Relaxed structures from a DFT study of a Si vacancy near the interface of SiO2 on 4H-SiC(1-100)

They can include metastable forms and reference structures, such as a clean host or a free molecule. Learned potentials proposed many of the starting structures, and made any amorphous part.

A periodic cell (C80H4O69Si111, charge -2, net moment 2 μB), relaxed in HSE06:
264
Lattice="12.3112 0 0 0 10.0772 0 -0.1149 0.7693 25.09" pbc="T T T"
Si 4.477 5.549 0.118
H 3.009 0.012 0.231
Si 7.546 5.11 0.184
C 7.737 7.038 0.207
C 1.469 7.195 0.225
C 4.599 7.378 0.166
Si 1.446 5.276 0.314
Si 10.707 5.117 0.379
C 10.726 7.011 0.382
Si 5.105 2.865 0.527
C 5.894 4.607 0.921
C 9.095 4.523 1.136
Si 6.172 7.817 1.064
Si 0.031 2.637 1.198
C 12.276 4.533 1.184
C 3.034 5.004 1.163
Si 9.197 7.74 1.205
Si 3.026 7.805 1.154
Si 12.263 7.759 1.188
C 9.189 9.624 1.2
C 12.229 9.626 1.216
C 3.019 9.656 1.239
C 6.184 9.671 1.176
Si 9.134 2.665 1.271
Si 4.598 0.212 2.038
Si 1.489 0.24 2.081
Si 7.67 0.221 2.119
Si 10.715 0.195 2.105
C 1.426 2.045 2.147
C 4.629 2.041 2.066
C 10.744 2.084 2.073
C 7.736 2.016 2.172
Si 6.053 5.166 2.805
C 6.133 7.091 2.84
Si 9.146 5.19 2.912
Si 12.268 5.191 2.95
C 3.037 7.156 2.946
Si 3.026 5.247 2.956
C 9.194 7.091 2.958
C 12.275 7.096 2.953
Si 1.509 2.691 3.811
Si 4.574 2.693 3.764
Si 7.639 2.675 3.816
Si 10.732 2.684 3.837
C 4.563 4.587 3.8
C 7.602 4.578 3.782
C 10.706 4.581 3.818
Si 4.597 7.747 3.781
Si 7.644 7.717 3.807
Si 10.734 7.73 3.833
Si 1.498 7.751 3.837
C 4.592 9.626 3.823
C 1.495 4.594 3.851
C 1.488 9.622 3.854
C 7.653 9.592 3.869
C 10.725 9.618 3.868
Si 3.041 0.182 4.695
Si 6.117 0.184 4.707
Si 9.186 0.183 4.732
Si 12.27 0.193 4.726
C 3.046 2.073 4.714
C 6.104 2.072 4.722
C 9.199 2.076 4.762
C 12.264 2.084 4.755
Si 1.49 5.217 5.611
Si 4.577 5.213 5.568
Si 7.633 5.208 5.561
Si 10.719 5.214 5.586
C 1.497 7.111 5.625
C 4.588 7.11 5.579
C 7.653 7.1 5.596
C 10.733 7.108 5.616
Si 3.036 2.694 6.463
Si 6.115 2.691 6.459
Si 9.203 2.696 6.501
Si 12.256 2.7 6.495
C 3.041 4.588 6.498
C 6.104 4.581 6.468
C 9.185 4.588 6.481
C 12.25 4.592 6.506
Si 3.048 7.735 6.476
Si 6.123 7.736 6.467
Si 9.192 7.735 6.482
Si 12.266 7.738 6.5
C 3.037 9.623 6.49
C 6.121 9.622 6.493
C 9.201 9.622 6.515
C 12.266 9.624 6.512
C 4.577 2.07 7.342
C 1.486 2.074 7.368
C 7.654 2.072 7.371
C 10.738 2.083 7.43
Si 1.495 10.257 7.369
Si 4.579 10.253 7.35
Si 7.66 10.257 7.368
Si 10.738 10.262 7.396
Si 6.11 5.217 8.222
Si 9.194 5.223 8.249
C 6.134 7.109 8.249
Si 3.042 5.216 8.271
Si 12.246 5.221 8.274
C 3.051 7.111 8.277
C 9.199 7.115 8.273
C 12.26 7.114 8.297
Si 1.476 2.691 9.121
Si 4.582 2.698 9.075
Si 7.653 2.701 9.119
C 7.643 4.59 9.098
Si 1.502 7.738 9.147
Si 4.612 7.727 9.136
Si 7.664 7.743 9.146
C 4.587 9.61 9.127
Si 10.74 2.708 9.192
C 1.476 4.583 9.151
C 4.597 4.589 9.169
C 10.713 4.601 9.216
Si 10.718 7.744 9.18
C 1.49 9.624 9.161
C 7.671 9.628 9.152
C 10.745 9.632 9.186
C 3.042 2.042 9.916
C 6.098 2.066 9.963
C 9.183 2.076 10.033
Si 3.05 10.222 10
Si 6.119 10.26 9.987
Si 9.207 10.271 10.044
C -0.022 2.093 10.119
Si -0.033 10.266 10.081
Si 7.64 5.231 10.834
Si 1.471 5.231 10.907
C 1.508 7.122 10.935
C 4.658 7.11 10.932
C 7.672 7.131 10.94
Si 4.639 5.217 10.966
Si 10.704 5.254 11.011
C 10.7 7.147 10.998
Si 3.025 2.696 11.602
Si 6.059 2.674 11.702
C 3.024 4.584 11.736
Si 9.198 2.685 11.79
C 9.109 4.563 11.782
Si 3.102 7.693 11.765
Si -0.041 7.756 11.806
Si 6.168 7.804 11.828
C 3.067 9.566 11.791
C 6.13 9.678 11.761
C 9.214 9.695 11.843
Si -0.021 2.748 11.92
C 6.197 4.547 11.85
C 12.255 4.645 11.926
Si 9.165 7.818 11.869
C -0.027 9.621 11.889
C 4.506 2.092 12.587
C 7.593 2.124 12.636
Si 4.583 10.28 12.64
C 1.607 2.051 12.655
C 10.726 2.087 12.716
Si 1.564 10.221 12.68
Si 7.64 10.335 12.662
Si 10.756 10.293 12.789
O 8.685 4.943 13.137
O 3.271 6.924 13.224
O 12.224 7.095 13.312
Si 2.979 5.335 13.43
Si 7.143 4.447 13.502
O 6.381 7.514 13.464
O 8.966 7.572 13.508
Si 0.076 5.5 13.604
H 10.66 2.475 13.74
O 2.115 2.521 13.94
O 7.303 2.838 13.875
H 4.621 9.835 14.049
Si 3.753 2.783 14.111
O 1.559 5.248 14.182
O 1.734 9.721 14.216
O 7.604 9.737 14.184
O 3.989 4.408 14.314
Si 7.655 8.111 14.328
O 10.83 9.85 14.375
O 6.627 5.127 14.84
O 11.406 5.078 14.818
O 4.193 2.107 15.486
Si 1.78 9.017 15.66
O 2.809 7.757 15.75
O 7.667 7.849 15.927
Si 11.202 9.438 15.899
O 0.254 8.553 15.972
Si 11.367 4.693 16.386
Si 6.127 5.176 16.367
O 11.039 3.113 16.497
O 5.097 6.427 16.467
O 9.976 8.694 16.61
O 2.311 10.117 16.736
O 11.525 0.64 16.815
Si 4.007 7.545 16.836
Si 4.216 2.862 16.915
O 5.509 3.802 16.953
O 2.987 3.886 17.125
O 10.161 5.481 17.095
O 4.647 9.044 17.083
O 0.478 4.939 17.159
O 7.46 5.277 17.222
Si 8.523 8.373 17.239
Si 11.736 2.05 17.497
O 0.981 2.436 17.694
Si 3.615 10.168 17.708
O 4.209 1.587 17.919
Si 1.562 3.94 17.866
Si 8.821 5.546 17.998
O 7.812 9.659 17.973
O 3.278 7.134 18.223
O 8.684 7.152 18.327
O 11.122 2.167 18.972
O 8.909 4.37 19.12
O 3.206 9.626 19.175
O 1.831 4.325 19.403
Si 8.045 10.22 19.518
Si 3.352 8.051 19.564
O 9.614 9.809 19.648
O 7.929 1.808 19.783
O 4.831 7.818 20.142
Si 8.587 3.277 20.313
O 11.714 8.196 20.378
O 2.088 7.656 20.45
O 7.023 9.342 20.466
Si 11.333 2.204 20.582
Si 10.684 9.401 20.792
Si 1.277 4.372 20.931
O 11.539 0.677 21.083
O 9.945 2.856 21.088
O 0.262 3.111 21.076
O 0.438 5.765 21.061
Si 0.635 7.375 21.092
Si 6.104 8.114 21.097
O 6.91 6.712 21.255
O 7.784 4.219 21.387
O 2.548 4.248 21.955
O 9.679 8.981 21.968
Si 7.793 5.672 22.157
O 9.233 6.445 22.314
O 5.468 8.441 22.523
O 0.659 7.906 22.591
Si 9.366 7.885 23.091
O 2.924 9.059 23.113
Si 2.945 4.696 23.492
O 4.001 5.949 23.612
Si 4.459 9.045 23.626
O 7.309 5.449 23.683
Si 1.408 8.836 23.672
O 0.741 10.328 23.683
O 4.979 10.585 23.725
O 7.662 0.889 23.883
O 10.492 0.871 23.92
O 7.984 8.194 23.913
O 1.49 5.247 23.981
H 10.646 5.484 24.052
O 10.639 8.093 24.062
O 3.678 3.655 24.503
Si 11.977 1.048 24.608
Si 6.197 1.148 24.589
Si 9.072 1.205 24.648
O 5.996 2.743 24.682
O -0.066 2.652 24.789
O 9.086 2.819 24.841

A periodic cell (C80H4O69Si111, charge -2), relaxed in HSE06:
264
Lattice="12.3112 0 0 0 10.0772 0 -0.1149 0.7693 25.09" pbc="T T T"
Si 7.539 5.11 0.183
Si 4.436 5.539 0.157
C 7.738 7.038 0.206
C 1.466 7.194 0.22
C 4.601 7.379 0.164
H 3.008 10.076 0.234
Si 1.513 5.263 0.335
Si 10.717 5.119 0.373
C 10.725 7.01 0.38
Si 5.04 2.893 0.503
C 5.898 4.612 0.925
C 9.101 4.524 1.135
Si 6.167 7.809 1.059
Si -0.003 2.658 1.168
C 12.289 4.534 1.18
C 3.062 4.911 1.157
Si 9.195 7.734 1.203
Si 12.269 7.742 1.18
Si 3.027 7.771 1.159
C 3.02 9.649 1.245
C 9.187 9.621 1.202
C 12.221 9.615 1.215
C 6.185 9.667 1.179
Si 9.129 2.673 1.266
Si 4.606 0.197 2.043
Si 1.478 0.174 2.086
Si 7.667 0.209 2.122
Si 10.711 0.184 2.107
C 4.632 2.032 2.067
C 10.749 2.076 2.08
C 1.351 2.001 2.187
C 7.741 2.009 2.183
Si 6.052 5.164 2.798
C 6.134 7.091 2.842
Si 3.041 5.25 2.898
Si 9.149 5.189 2.911
Si 12.276 5.187 2.947
C 9.196 7.089 2.959
C 12.28 7.091 2.953
C 3.039 7.162 2.968
Si 4.583 2.706 3.768
Si 7.641 2.68 3.825
Si 10.731 2.688 3.841
C 1.507 4.596 3.845
C 4.567 4.591 3.801
C 7.607 4.578 3.783
C 10.711 4.58 3.818
Si 1.506 7.74 3.843
Si 4.596 7.744 3.786
Si 7.644 7.712 3.807
Si 10.738 7.723 3.832
C 4.597 9.626 3.83
Si 1.515 2.713 3.852
C 1.484 9.615 3.865
C 7.656 9.589 3.873
C 10.726 9.613 3.871
Si 3.045 0.177 4.697
Si 6.121 0.183 4.71
Si 9.187 0.178 4.735
Si 12.268 0.185 4.732
C 3.053 2.072 4.712
C 6.108 2.071 4.724
C 9.203 2.073 4.763
C 12.266 2.08 4.751
Si 1.499 5.218 5.607
Si 4.581 5.214 5.563
Si 7.636 5.208 5.561
Si 10.723 5.213 5.587
C 1.499 7.109 5.632
C 4.593 7.11 5.585
C 7.656 7.098 5.598
C 10.737 7.106 5.617
Si 3.043 2.696 6.467
Si 6.118 2.693 6.462
Si 9.207 2.696 6.503
Si 12.261 2.701 6.498
C 3.046 4.587 6.498
C 6.108 4.581 6.47
C 9.189 4.587 6.483
C 12.257 4.59 6.505
Si 3.053 7.733 6.478
Si 6.126 7.734 6.47
Si 9.195 7.733 6.483
Si 12.268 7.734 6.503
C 3.04 9.622 6.491
C 6.125 9.621 6.496
C 9.204 9.621 6.517
C 12.268 9.622 6.515
C 4.582 2.069 7.342
C 1.491 2.073 7.368
C 7.658 2.072 7.372
C 10.743 2.081 7.428
Si 1.498 10.255 7.371
Si 4.583 10.252 7.352
Si 7.664 10.256 7.37
Si 10.74 10.26 7.399
Si 6.114 5.217 8.223
Si 3.047 5.216 8.271
Si 9.197 5.222 8.251
Si 12.251 5.22 8.275
C 3.055 7.111 8.279
C 6.138 7.109 8.252
C 9.202 7.114 8.274
C 12.262 7.113 8.3
Si 1.481 2.691 9.122
Si 4.586 2.699 9.077
Si 7.657 2.701 9.12
C 7.647 4.59 9.099
Si 1.505 7.737 9.149
Si 4.616 7.726 9.138
Si 7.668 7.743 9.148
C 4.59 9.61 9.128
Si 10.745 2.708 9.193
C 1.48 4.582 9.151
C 4.601 4.588 9.17
C 10.717 4.601 9.216
Si 10.721 7.743 9.182
C 1.493 9.624 9.162
C 7.675 9.628 9.154
C 10.748 9.631 9.188
C 3.045 2.041 9.916
C 6.102 2.065 9.963
C 9.187 2.075 10.032
Si 3.054 10.222 10.002
Si 6.122 10.259 9.988
Si 9.21 10.27 10.046
C -0.018 2.093 10.118
Si -0.03 10.265 10.083
Si 7.643 5.231 10.835
Si 1.474 5.231 10.907
C 1.511 7.122 10.936
C 4.662 7.11 10.933
C 7.675 7.131 10.942
Si 4.642 5.217 10.968
Si 10.707 5.254 11.011
C 10.703 7.147 10.999
Si 3.029 2.696 11.603
Si 6.063 2.674 11.703
C 3.027 4.584 11.737
Si 9.202 2.685 11.79
C 9.112 4.563 11.782
Si 3.105 7.693 11.767
Si -0.038 7.757 11.807
Si 6.171 7.804 11.829
C 3.07 9.566 11.792
C 6.133 9.678 11.762
C 9.217 9.695 11.844
Si -0.017 2.748 11.92
C 6.201 4.547 11.851
C -0.053 4.645 11.925
Si 9.168 7.818 11.872
C -0.024 9.622 11.89
C 4.509 2.092 12.587
C 7.596 2.124 12.636
Si 4.586 10.279 12.642
C 1.611 2.051 12.655
C 10.73 2.088 12.715
Si 1.567 10.222 12.681
Si 7.643 10.335 12.663
Si 10.759 10.293 12.79
O 8.688 4.943 13.137
O 3.274 6.924 13.225
O 12.227 7.096 13.312
Si 2.981 5.334 13.431
Si 7.147 4.447 13.504
O 6.384 7.514 13.465
O 8.968 7.572 13.509
Si 0.078 5.5 13.604
H 10.665 2.477 13.739
O 2.117 2.521 13.939
O 7.307 2.839 13.875
Si 3.756 2.783 14.112
H 4.624 9.835 14.05
O 1.56 5.247 14.182
O 1.735 9.722 14.217
O 7.606 9.738 14.184
O 3.991 4.407 14.313
Si 7.657 8.112 14.33
O 10.833 9.851 14.375
O 6.63 5.127 14.841
O 11.404 5.077 14.813
O 4.195 2.108 15.487
Si 1.78 9.019 15.662
O 2.809 7.76 15.751
O 7.668 7.85 15.928
Si 11.202 9.441 15.9
O 0.254 8.555 15.972
Si 11.363 4.695 16.382
Si 6.125 5.18 16.368
O 11.034 3.115 16.495
O 5.096 6.431 16.463
O 9.975 8.697 16.608
O 2.311 10.121 16.737
O 11.525 0.643 16.814
Si 4.007 7.549 16.837
Si 4.214 2.864 16.916
O 5.507 3.805 16.953
O 2.983 3.888 17.122
O 10.157 5.485 17.088
O 4.647 9.048 17.081
O 0.476 4.942 17.15
O 7.457 5.283 17.224
Si 8.524 8.376 17.241
Si 11.733 2.054 17.497
O 0.977 2.44 17.691
Si 3.614 10.171 17.71
O 4.207 1.59 17.92
Si 1.558 3.945 17.863
Si 8.821 5.549 17.997
O 7.812 9.663 17.971
O 3.281 7.137 18.224
O 8.685 7.155 18.327
O 11.117 2.171 18.97
O 8.911 4.373 19.117
O 3.206 9.628 19.175
O 1.822 4.336 19.396
Si 8.043 10.226 19.517
Si 3.351 8.053 19.566
O 9.611 9.816 19.648
O 7.926 1.813 19.779
O 4.83 7.822 20.144
Si 8.585 3.282 20.311
O 2.085 7.659 20.447
O 11.712 8.205 20.371
O 7.022 9.349 20.464
Si 11.331 2.211 20.581
Si 10.683 9.408 20.79
Si 1.272 4.385 20.928
O 11.536 0.685 21.083
O 9.941 2.86 21.088
O 0.256 3.121 21.071
O 0.426 5.774 21.051
Si 0.63 7.382 21.088
Si 6.102 8.122 21.1
O 6.909 6.721 21.258
O 7.782 4.226 21.382
O 2.541 4.265 21.944
O 9.681 8.988 21.969
Si 7.792 5.677 22.156
O 9.233 6.45 22.311
O 5.469 8.458 22.524
O 0.653 7.92 22.585
Si 9.366 7.889 23.089
O 2.924 9.063 23.114
Si 2.938 4.69 23.493
O 4.004 5.931 23.634
Si 4.458 9.05 23.633
O 7.317 5.448 23.682
Si 1.41 8.833 23.674
O 0.744 10.331 23.683
O 4.972 10.596 23.735
O 7.653 0.904 23.89
O 10.49 0.873 23.925
O 7.987 8.202 23.914
O 1.484 5.253 23.975
H 10.651 5.48 24.048
O 10.639 8.095 24.062
O 3.673 3.574 24.422
Si 11.977 1.04 24.604
Si 6.185 1.166 24.597
Si 9.066 1.204 24.65
O 5.992 2.757 24.721
O -0.057 2.648 24.786
O 9.094 2.819 24.845

A periodic cell (C80H4O69Si111, charge -3, net moment 1 μB), relaxed in HSE06:
264
Lattice="12.3112 0 0 0 10.0772 0 -0.1149 0.7693 25.09" pbc="T T T"
Si 7.544 5.105 0.195
Si 4.443 5.547 0.153
C 7.74 7.036 0.21
C 1.463 7.193 0.219
C 4.609 7.383 0.158
H 3.002 10.066 0.245
Si 1.512 5.261 0.339
Si 10.728 5.109 0.385
C 10.729 7.004 0.385
Si 5.018 2.892 0.515
C 5.899 4.612 0.926
C 9.105 4.522 1.138
C 3.074 4.933 1.144
Si 6.168 7.816 1.059
Si 0.052 2.629 1.211
C 12.297 4.528 1.188
Si 9.2 7.737 1.204
Si 3.027 7.761 1.16
Si 12.271 7.752 1.183
C 9.188 9.621 1.205
C 12.224 9.616 1.218
C 6.183 9.67 1.184
Si 9.139 2.665 1.279
C 3.014 9.625 1.251
Si 4.588 0.199 2.038
Si 1.487 0.23 2.086
Si 7.668 0.222 2.122
Si 10.718 0.196 2.105
C 4.602 2.028 2.064
C 10.748 2.084 2.075
C 1.43 2.018 2.155
C 7.747 2.011 2.182
Si 6.049 5.16 2.796
C 6.132 7.089 2.843
Si 3.037 5.24 2.89
Si 9.151 5.187 2.911
Si 12.282 5.184 2.945
C 9.196 7.089 2.96
C 12.279 7.092 2.955
C 3.038 7.154 2.971
Si 1.512 2.683 3.796
Si 4.566 2.695 3.757
Si 7.641 2.675 3.815
Si 10.736 2.682 3.836
C 1.507 4.587 3.842
C 4.564 4.585 3.798
C 7.606 4.577 3.784
C 10.711 4.579 3.82
Si 1.506 7.747 3.838
Si 4.591 7.744 3.781
Si 7.642 7.714 3.803
Si 10.74 7.727 3.828
C 4.594 9.623 3.831
C 1.485 9.614 3.866
C 7.654 9.589 3.874
C 10.726 9.615 3.872
Si 3.039 0.178 4.692
Si 6.117 0.184 4.703
Si 9.187 0.182 4.729
Si 12.273 0.194 4.723
C 3.045 2.068 4.72
C 6.103 2.07 4.72
C 9.201 2.074 4.768
C 12.264 2.083 4.762
Si 1.497 5.21 5.595
Si 4.577 5.209 5.555
Si 7.635 5.205 5.556
Si 10.723 5.211 5.581
C 1.497 7.104 5.633
C 4.591 7.107 5.586
C 7.655 7.097 5.599
C 10.735 7.105 5.618
Si 3.036 2.691 6.459
Si 6.114 2.689 6.453
Si 9.206 2.694 6.5
Si 12.257 2.698 6.492
C 3.043 4.584 6.499
C 6.105 4.579 6.469
C 9.188 4.586 6.484
C 12.254 4.589 6.507
Si 3.049 7.731 6.472
Si 6.123 7.733 6.464
Si 9.194 7.733 6.478
Si 12.268 7.734 6.497
C 3.038 9.619 6.495
C 6.122 9.62 6.497
C 9.203 9.62 6.518
C 12.266 9.621 6.516
C 4.579 2.067 7.344
Si 4.58 10.251 7.346
C 1.487 2.071 7.372
C 7.655 2.07 7.372
C 10.739 2.081 7.436
Si 1.496 10.255 7.365
Si 7.661 10.255 7.364
Si 10.739 10.26 7.394
Si 6.112 5.215 8.217
Si 9.195 5.221 8.246
Si 3.044 5.213 8.264
Si 12.249 5.219 8.269
C 3.053 7.108 8.281
C 6.136 7.107 8.253
C 9.2 7.113 8.276
C 12.26 7.111 8.301
Si 1.478 2.689 9.118
Si 4.584 2.696 9.072
Si 7.654 2.7 9.115
C 7.645 4.588 9.1
Si 1.503 7.736 9.145
Si 4.613 7.725 9.134
Si 7.666 7.742 9.144
C 4.588 9.608 9.13
Si 10.741 2.706 9.19
C 1.478 4.581 9.152
C 4.599 4.587 9.17
C 10.714 4.6 9.217
Si 10.719 7.742 9.178
C 1.491 9.622 9.164
C 7.673 9.626 9.155
C 10.746 9.63 9.189
C 3.043 2.04 9.918
C 6.1 2.064 9.965
C 9.183 2.075 10.035
Si 3.051 10.221 9.998
Si 6.12 10.258 9.985
Si 9.208 10.27 10.042
C -0.021 2.091 10.121
Si -0.032 10.264 10.079
Si 7.641 5.23 10.832
Si 1.472 5.23 10.903
C 1.509 7.121 10.937
C 4.66 7.109 10.935
C 7.673 7.13 10.944
Si 4.64 5.215 10.963
Si 10.705 5.253 11.008
C 10.7 7.146 11.001
Si 3.026 2.695 11.6
Si 6.061 2.673 11.7
C 3.025 4.583 11.737
Si 9.199 2.684 11.789
C 9.11 4.563 11.783
Si 3.102 7.692 11.765
Si -0.04 7.755 11.806
Si 6.169 7.803 11.827
C 3.068 9.565 11.793
C 6.131 9.677 11.763
C 9.214 9.694 11.845
Si -0.02 2.747 11.917
C 6.199 4.546 11.852
C -0.056 4.643 11.925
Si 9.166 7.817 11.869
C -0.026 9.62 11.892
C 4.507 2.092 12.588
C 7.593 2.124 12.638
Si 4.584 10.279 12.639
C 1.608 2.051 12.655
C 10.727 2.088 12.717
Si 1.565 10.221 12.678
Si 7.641 10.335 12.661
Si 10.757 10.293 12.788
O 8.686 4.942 13.14
O 3.27 6.924 13.227
O 12.226 7.095 13.314
Si 2.978 5.334 13.428
Si 7.144 4.446 13.5
O 6.382 7.515 13.467
O 8.968 7.573 13.511
Si 0.077 5.498 13.6
H 10.662 2.475 13.74
O 2.116 2.519 13.941
O 7.304 2.838 13.878
H 4.622 9.838 14.05
Si 3.754 2.784 14.109
O 1.558 5.247 14.182
O 1.732 9.728 14.218
O 7.605 9.739 14.185
O 3.987 4.408 14.315
Si 7.656 8.114 14.329
O 10.831 9.854 14.377
O 6.628 5.126 14.841
O 11.403 5.076 14.812
O 4.192 2.111 15.487
O 2.809 7.765 15.75
Si 1.779 9.024 15.661
O 7.669 7.853 15.928
Si 11.201 9.443 15.9
O 0.254 8.559 15.975
Si 11.36 4.695 16.38
Si 6.123 5.183 16.366
O 11.032 3.115 16.495
O 5.096 6.435 16.46
O 9.977 8.697 16.61
O 2.31 10.124 16.738
O 11.523 0.645 16.817
Si 4.007 7.554 16.835
Si 4.209 2.869 16.915
O 5.502 3.811 16.954
O 2.978 3.891 17.122
O 10.152 5.484 17.084
O 4.647 9.054 17.077
O 0.471 4.943 17.151
O 7.452 5.286 17.226
Si 8.524 8.378 17.241
Si 11.73 2.055 17.5
O 0.974 2.443 17.691
Si 3.614 10.174 17.71
O 4.205 1.595 17.919
Si 1.554 3.948 17.867
Si 8.818 5.549 17.999
O 7.816 9.665 17.972
O 3.281 7.142 18.22
O 8.685 7.155 18.326
O 11.116 2.175 18.972
O 8.909 4.37 19.113
O 3.209 9.63 19.175
O 1.819 4.34 19.397
Si 8.045 10.226 19.523
Si 3.354 8.054 19.568
O 9.614 9.817 19.651
O 7.926 1.815 19.779
O 4.837 7.822 20.132
Si 8.581 3.285 20.316
O 2.085 7.659 20.441
O 11.716 8.212 20.366
O 7.022 9.348 20.461
Si 11.331 2.215 20.586
Si 10.685 9.409 20.798
Si 1.272 4.394 20.935
O 0.422 5.782 21.044
O 11.537 0.689 21.08
O 9.94 2.864 21.087
O 0.255 3.129 21.066
Si 0.631 7.39 21.094
Si 6.1 8.122 21.106
O 6.905 6.72 21.259
O 7.777 4.232 21.377
O 2.542 4.276 21.941
O 9.682 8.982 21.968
Si 7.791 5.681 22.165
O 9.233 6.452 22.3
O 5.457 8.468 22.515
O 0.657 7.932 22.582
Si 9.369 7.885 23.096
O 2.922 9.073 23.113
Si 2.939 4.699 23.502
O 4.01 5.937 23.625
Si 4.455 9.062 23.641
O 7.322 5.447 23.686
Si 1.408 8.844 23.686
O 0.733 10.335 23.678
O 4.978 10.604 23.728
O 7.65 0.908 23.894
O 10.485 0.87 23.922
O 7.984 8.193 23.909
O 1.482 5.266 23.966
H 10.653 5.48 24.055
O 10.642 8.088 24.063
O 3.674 3.574 24.407
Si 11.973 1.047 24.616
Si 6.183 1.173 24.608
Si 9.067 1.208 24.656
O 5.981 2.761 24.729
O -0.073 2.649 24.794
O 9.09 2.822 24.846
